Relaxed structures from a DFT study of a free-standing (0001) film of 6 cation layers cut from wurtzite (P63mc) GaN; 2×2 cell, with 2 × (F⁻ added on the positive face and H⁺ added on the negative face) per 35 Å² cell

They can include metastable forms, forms that only their symmetry keeps from distorting, and reference structures, such as a clean host or a free molecule. Many lattices were held, and may come from another functional. Learned potentials proposed many of the starting structures, and made any amorphous part.

A film (2 F, 24 Ga, 2 H and 24 N atoms), relaxed in r2SCAN+rVV10:
52
Lattice="6.3693 0 0 3.1847 5.516 0 0 0 30.3" pbc="T T F"
H 3.191 1.828 6.991
H 6.377 1.827 6.992
N 3.191 1.85 8.012
N 6.376 1.85 8.012
N 4.783 4.602 8.068
N 7.968 4.601 8.067
Ga 3.191 3.741 8.515
Ga 6.376 3.741 8.514
Ga 1.599 0.875 8.56
Ga 4.784 0.875 8.559
N 1.599 0.937 10.568
N 4.784 0.937 10.567
N 3.192 3.666 10.581
N 6.377 3.666 10.579
Ga 3.192 1.848 11.149
Ga 6.376 1.849 11.148
Ga 4.785 4.592 11.093
Ga 7.969 4.593 11.093
N 4.787 4.602 13.141
N 7.97 4.603 13.14
N 3.194 1.837 13.164
N 6.377 1.838 13.163
Ga 1.6 0.917 13.705
Ga 4.786 0.916 13.708
Ga 3.193 3.685 13.687
Ga 6.379 3.684 13.691
N 1.602 0.921 15.728
N 4.79 0.918 15.738
N 3.194 3.68 15.719
N 6.382 3.678 15.729
Ga 3.194 1.843 16.269
Ga 6.383 1.84 16.278
Ga 4.786 4.597 16.269
Ga 7.975 4.594 16.278
N 3.194 1.842 18.287
N 6.385 1.838 18.328
N 4.786 4.599 18.288
N 7.977 4.595 18.328
Ga 4.773 0.929 18.838
Ga 6.366 3.687 18.841
Ga 1.622 0.91 18.868
Ga 3.214 3.668 18.87
N 1.626 0.907 20.876
N 4.777 0.926 20.924
N 3.218 3.665 20.877
N 6.369 3.685 20.927
Ga 6.403 1.826 21.247
Ga 7.995 4.585 21.248
Ga 3.181 1.848 21.546
Ga 4.772 4.607 21.548
F 3.134 1.877 23.307
F 4.716 4.642 23.309

A film (2 F, 24 Ga, 2 H and 24 N atoms), relaxed in r2SCAN+rVV10:
52
Lattice="6.3693 0 0 3.1847 5.516 0 0 0 30.3" pbc="T T F"
H 3.18 1.824 7.02
H 6.365 1.823 7.02
N 3.18 1.847 8.041
N 6.365 1.847 8.041
N 4.773 4.6 8.095
N 7.957 4.599 8.096
Ga 3.181 3.738 8.542
Ga 6.365 3.738 8.542
Ga 1.588 0.873 8.588
Ga 4.772 0.873 8.587
N 1.588 0.934 10.596
N 4.772 0.934 10.595
N 3.18 3.662 10.607
N 6.364 3.662 10.606
Ga 4.772 4.59 11.118
Ga 7.957 4.59 11.117
Ga 3.18 1.846 11.176
Ga 6.365 1.845 11.174
N 3.181 1.835 13.193
N 6.365 1.834 13.189
N 4.772 4.598 13.166
N 7.956 4.597 13.163
Ga 1.587 0.912 13.734
Ga 4.774 0.909 13.733
Ga 3.179 3.684 13.716
Ga 6.364 3.681 13.714
N 1.587 0.916 15.762
N 4.776 0.911 15.761
N 3.176 3.682 15.753
N 6.363 3.675 15.751
Ga 3.184 1.841 16.293
Ga 6.364 1.839 16.303
Ga 4.772 4.592 16.304
Ga 7.951 4.59 16.311
N 3.192 1.844 18.296
N 6.363 1.838 18.34
N 4.772 4.592 18.341
N 7.938 4.583 18.373
Ga 1.608 0.929 18.868
Ga 4.764 0.926 18.885
Ga 3.183 3.664 18.888
Ga 6.34 3.661 18.896
N 1.641 0.948 20.828
N 4.766 0.911 20.9
N 3.172 3.672 20.902
N 6.303 3.639 21.248
Ga 7.948 4.59 21.354
Ga 6.392 1.705 21.513
Ga 3.194 1.844 21.494
Ga 4.673 4.684 21.513
F 0.268 0.157 22.855
F 3.186 1.835 23.28
